Compound; Space group; System; Theory; Remark; Result
outward migration of hydrogen at Ru(10-10); -; initial state: most stable subsurface site down to 2.15 Å, final state: most stable surface site, 1.4 H atoms nm⁻²; BEEF-vdW on rescaled rev-vdW-DF2 geometries; -; effective barrier for the overall process, ZPE not included 0.13 eV
the reaction Al(CH3CH(CH2)CH3)2(iPr-amd)* → Al(CH3CH(CH2)CH3)(iPr-amd)* + CH3CH(CH2)CH3* on Al/Ni-terminated NiAl(110); -; iPr-amd: N,N'-diisopropylacetamidinate; rev-vdW-DF2; this method puts whole depositions too far uphill; surface reaction energy ΔE, each adsorbate in its own cell -0.41 eV
zinc-blende InP; F-43m; vacancy of P, net spin 1 μB at charge +2 and 0 μB at charge +1; r2SCAN + one-dimensional multiphonon theory with HSE06 coupling; "one charge is never the lowest (negative U); one vibration describes it poorly; one charge would lose its carrier to a band; such values missed their lab check badly, and real capture can be far faster"; hole capture cross section by direct multiphonon emission at 300 K for the defect in charge state +1 1.8e-21 cm²
(101) symmetric tilt grain boundary about the [010] axis in θ-CuAl2, with P replacing Cu; -; solute coverage 4.34 atoms/nm²; r2SCAN + Landauer transport; "this method missed its lab check on pure metals' clean boundaries; a lower structure of the clean boundary exists; the solute hardly binds there; the solute's site lies off the boundary plane; the solute changed the boundary's structure; may not be converged"; "added area-specific resistance vs. the undoped boundary 0.374 fΩ m²; areal resistance 1.04 fΩ m²; mean electron reflection probability 50.5 %; areal Landauer conductance 0.4839 ×10¹⁵ S/m²"
gaseous Ti(MeCp)Br2; -; name: dibromo(methylcyclopentadienyl)titanium; ωB97M-V//ωB97X-D3(BJ); not checked against measurements; ionization energy (adiabatic) 7.71 eV
the reaction CH3N(C)CHCN(C)CH3* → CH3N(C)CHC* + CH3NC* on Co(0001); -; -; r2SCAN+rVV10//rev-vdW-DF2; the same calculation in rev-vdW-DF2 missed its lab check; forward barrier Ea,fwd, referenced to the adsorbed reactant 0.68 eV
reaction SiCl2(OH2)(g) + e⁻ → SiCl2⁻(g) + H2O(g); -; -; ωB97M-V//ωB97X-D3(BJ); not checked against measurements; thermochemical threshold at 0 K -0.60 eV
[Zn(H2O)6]²⁺(aq) + CH4N2O(aq) ⇌ [Zn(CH4N2O)(H2O)5]²⁺(aq) + H2O; -; ligand, in any protonation state: urea; LC-ωPBE-D3(BJ)/SMD//B3LYP-D4 with no outer waters; "the same calculation in ωB97M-V/SMD missed its lab check; the method's mean absolute error on like measurements is 8.8 log units"; common logarithm of the equilibrium binding constant at 25 °C 0.4
amorphous SiO2 with 4.1 OH/nm²; -; "HfCl4 adsorbed on a full inhibitor layer of benzotriazole (bound by benzotriazole + OH* → C6H4N3* + H2O; 2.1 per nm²), less one molecule per cell,, 1.45 nm² slab cell, gas phase at 10 Pa"; transition-state theory on HSE06-D3(BJ)//r2SCAN+rVV10; "not checked against measurements; one patch of a glass that a learned potential made; the reference layer relaxed to a lower form; the slab has a lower form; with estimated vibrations"; lg θeq for molecular adsorption at 250 °C, with no reactions considered -0.1
gaseous Co(EtCp)2; -; -; ωB97M-V//PBE0-D3(BJ); a ground state's spin is unsure; energy of the quartet relative to the doublet 18.5 kJ/mol
a-InGaZnO4 at a low density of 5.53 g/cm³; -; "O atom (bonded to 2 In, 1 Ga and 1 Zn; 3.94 Å from the defect) at an O vacancy holding two H (charge +2; as one H on metal and a hydroxyl; the missing O was bonded to 2 In and 1 Zn; nearest metals In at 2.1 Å, In at 2.1 Å, Zn at 2.6 Å, Zn at 3.6 Å and Zn at 3.6 Å)"; r2SCAN meta-GGA; "not checked against measurements; a learned potential made the glass; without the cell's charged background, about 0.2 eV higher per unit of positive charge; with the core hole its sign may differ"; "initial-state chemical shift of the O 1s binding energy from its mean in the defect-free film 0.32 eV; initial-state ΔBE(O 1s) vs. the same atom without the defect 0.28 eV"
CHCHC* + O* → CCHC* + OH* step on the (211) surface of Rh; -; -; r2SCAN+rVV10//rev-vdW-DF2; "the same calculation in rev-vdW-DF2 missed its lab check; a much lower path may exist; the slab's lower magnetic state isn't used"; activation energy Ea (reference: reactants adsorbed separately) 1.64 eV
diamond cubic Si; Fd-3m; interstitial Ru, charge +1, spin 1/2, about D2d symmetry, nucleus: Ru with 10 Si at 2.44 to 2.77 Å, part of the defect and with the most spin; DD-PBE0 on HSE06 geometries; -; spin density integrated over the atom's Voronoi cell 0.481 electrons
the gas-phase dissociation TiCl(NMe2) → TiCl + NMe2; -; -; CCSD(T)//ωB97X-D3(BJ); not checked against measurements; D_0 3.83 eV
PbMg2; Pnma, No. 62; crystal structure from r2SCAN, cell edges b, a, c in order of increasing length; HSE06 hybrid DFT; -; average Fermi velocity 8.02 ×10⁵ m/s
aqueous cleavage of the Si-O bond of Si(OH)3-OB(OH)3⁻ (a cluster model of borosilicate glass) by F⁻; -; explicit solvation by 3 further H2O, 1 mol dm⁻³ etchant, by an associative mechanism; r2SCAN-D4/SMD//B3LYP-D4; "this method missed its lab check; continuum solvation is poor at so high a charge"; "Gibbs free energy of association of the separated reactants into the reactant complex at 25 °C 9.6 kJ mol⁻¹; ΔG‡(TS1) vs. separated reactants (Si–F formation, 25 °C) 53.8 kJ mol⁻¹; Gibbs free energy of the first intermediate (adduct) relative to the separated reactants at 25 °C 48.4 kJ mol⁻¹; Gibbs free energy of the second intermediate (adduct) relative to the separated reactants at 25 °C 62.7 kJ mol⁻¹; Gibbs free energy change from the isolated reactants to transition state 3 (silicon–oxygen bond scission) at 25 °C 69.1 kJ mol⁻¹; Gibbs free energy of the product complex relative to the separated reactants at 25 °C 28.0 kJ mol⁻¹"
gas-phase ion-pair formation e⁻ + SnMe(NMe2) → SnMe⁺ + NMe2⁻ + e⁻; -; -; ωB97M-V//ωB97X-D3(BJ); not checked against measurements; thermochemical threshold at 0 K 8.93 eV
monoclinic HfO2; P21/c, No. 14; H_i-F_i pair, defect charge +1, electron spin 1/2, point symmetry ~C1; PBEsol on HSE06 geometries; -; "total spin population on the F atoms 0.09 electrons; total spin population on the H atoms 0.00 electrons; total spin population on the Hf atoms -0.01 electrons; total spin population on the O atoms 0.92 electrons"
CsCl-structure NiAl(110) / 7-plane N-terminated rock-salt TaN(111) / CsCl-structure NiAl(110); -; lowest layer named first, shared in-plane supercell holding 8:11:8 surface cells, peak strain 2.4%, angle between close-packed rows across the lower interface 8°, across the upper 8°; PBEsol + Landauer transport; "the same calculation in r2SCAN missed its lab check on sharp joins of pure metals; an idealized interface; a lower structure may exist"; "areal resistance 6.10 fΩ m²; mean electron reflection probability 86.3 %; areal Landauer conductance 0.1414 ×10¹⁵ S/m²"
Nb-doped InGaZnO4 (R3m, 25% of Ga sites substituted, 3.1×10²¹ cm⁻³); -; Ga/Zn layer-ordered crystal, periodic neutral dopants on Cs sites, pristine r2SCAN cell, no SOC; LAK on r2SCAN geometries; "the same calculation in HSE06 missed its lab check; another form is close in energy, and other methods may prefer it; dopant states pin the Fermi level, so the carrier count is an estimate"; "optical band gap widening of the undoped host with the same number of electrons in the rigid-band model 1.677 eV; rigid-band electron optical effective mass of the undoped host at equal carrier density 0.591 mₑ; unscreened plasma energy of the undoped host in the rigid-band approximation at the same electron concentration 2.27 eV"
gas-phase reaction e + Si(SiH3)Cl3 → Si(SiH3)Cl2 + Cl⁺ + 2e; -; -; PBE0-D3(BJ)//ωB97X-D3(BJ); not checked against measurements; thermochemical threshold at 0 K 17.47 eV
Si(CH3)2 adsorbed on the Ir(111) surface; -; -; rev-vdW-DF2; -; "smallest bond length between Si of the adsorbate and Ir of the surface 2.39 Å; C–H bond distance in the adsorbate 1.10 Å; C–Si bond distance in the adsorbate 1.89 Å"
reaction MoH2Cp2(g) + 2/3 Si3H8(g) → MoSi2(s) + CpH(g) + 5/2 C2H2(g) + 19/6 H2(g); -; -; r2SCAN+rVV10//rev-vdW-DF2; this method missed its lab check, putting depositions too far uphill; "reaction energy (electronic) 3.90 eV; free energy change of the reaction at 200 °C, 1 bar of each gas 0.36 eV; free energy change of the reaction at 300 °C, 1 bar of each gas -0.31 eV; free energy change of the reaction at 400 °C, 1 bar of each gas -0.99 eV"
gas-phase reaction PtCl2(cod) → PtCl2 + cod; -; cod: 1,5-cyclooctadiene; a collision-limit estimate on r2SCAN-D4//PBE0-D3(BJ); "not checked against measurements; spin-orbit coupling is treated only roughly"; "upper bound on log10(k∞/s⁻¹) at 200 °C -14.4; upper bound on log10(k∞/s⁻¹) at 300 °C -8.5; upper bound on log10(k∞/s⁻¹) at 400 °C -4.4"